Calculated properties

- TiSnS2Se2 (#8), sheet, 2 monolayers: r²SCAN+D3(BJ) cleavage energy 0.34 J/m²
- LiIr intermetallic (#187), Co_{Ir}, sublattice concentration 1/18: DFT-PBEsol density of states N(E) averaged over approximately EF ± 0.4 eV 0.621 states/eV per atom, spin polarisation of the electronic states near the Fermi level -5.67 %, total spin magnetic moment of the cell 1.531 μ_B, maximum site-projected spin moment 1.253 μ_B
- hcp Ru (P63/mmc), (10-10) surface, 11.6 Å film: DFT-PBE surface formation energy 2.99 J/m²
- Fe2CoMn2 (I4mm): DFT-PBEsol lattice parameter a 2.773 Å, c-axis length 14.19 Å
- L12 TiNi3 (Pm-3m), (111) surface, 6.2 Å film: DFT-r2SCAN surface formation energy 2.41 J/m²
- indium gallium telluride In4GaTe5 (#166), Br_{Te} (site 2 of 3), Br doping level: 6.67%: DFT-PBE density of states N(E) averaged over approximately EF ± 0.4 eV 0.458 states/eV per atom
- iron nickel boride FeNiB2 (#26): DFT (LDA) atomic volume 7.5 A^3/atom
- manganite (HMnO2): HSEsol calculated widest band gap in the vicinity of the Fermi level 3.124 eV, calculated energy separation between the highest filled and lowest empty states 3.124 eV, maximum site-projected spin moment 3.275 μ_B
- vacancy-ordered double perovskite Cs2HfCl6, (111) surface, film thickness 17.8 Å: DFT-PBEsol IP 6.81 eV
- Hf3Zr5N8 (P-6m2): DFT (LDA) lattice parameter a 3.129 Å, c-axis length 21.57 Å
- Si2CGe (#156), V_{C}^{×}, +2% biaxial strain in the (0001) plane of the ordered structure, 36-atom supercell: GFN1-xTB (tight binding) density of states N(E) averaged over approximately EF ± 0.4 eV 0.195 states/eV per atom
- zirconium tantalum carbide ZrTa4C5 (#71), (010) surface, film thickness 4.5 Å: DFT-PBE vacuum work function 3.16 eV [experiment: Ta0.8Zr0.2C (alloy): work function = 4.01 eV (polycrystal, 1800 K, effective work function for A = 120 A/cm2/K2, vacuum hot-pressed, thermionic emission)]
- half-Heusler MgNiBi (F-43m): DFT-r2SCAN density of states N(E) averaged over approximately EF ± 0.2 eV 0.493 states/eV per atom, avg. Fermi velocity vF 6.677 10⁵ m/s
- hafnium titanium carbide Hf2TiC3 (#71), N_{C} (site 1 of 2), N doping level: 6.67%: WC density of states N(E) averaged over approximately EF ± 0.4 eV 0.159 states/eV per atom
- calcium magnesium cadmium oxide CaMg3CdO5 (#44): DFT-PBE (remark: doubtful: it includes the strain energy of another functional's geometry) E_f -2.30 eV atom⁻¹
- Sc8Te (P-62m): SevenNet-0 (machine-learned potential) E_f -0.31 eV atom⁻¹
- cadmium manganese telluride CdMnTe2 (#8), V_{Te}^{×} (next to 3 Cd and 1 Mn), relative to the pure elements, supercell of 32 atoms: DFT (LDA) (remark: doubtful: it includes the strain energy of another functional's geometry) E_f 2.93 eV
- Al6Ga2P7Sb (Cm): HSE06@PBE calculated Eg 1.25 eV
- scandium indium gallium oxide Sc2InGaO6 (#146): DFT-PBEsol lattice parameter a 5.264 Å, c-axis length 14.17 Å
- Ta2WSi6 (C222), (001) surface, 19.6 Å film: DFT-r2SCAN vacuum work function 4.01 eV
- α-CsPbI3 (#221): rSCAN orientationally averaged effective hole mass (harmonic average) 0.148 m0
- SnCdSSe (#160): rVV10 atomic volume 29.9 A^3/atom
- Bi4Te5S, sheet: DFT-PBEsol mixing enthalpy ΔH_mix with respect to Bi2Te3 and Bi2S3 in the same 2D structure 19.43 meV atom⁻¹
- Ga3Al2BAsSb5 (#1), H_{i}^{×}, relative to the pure elements, supercell of 24 atoms: SevenNet-0+D3(BJ) (machine-learned potential) E_f -0.20 eV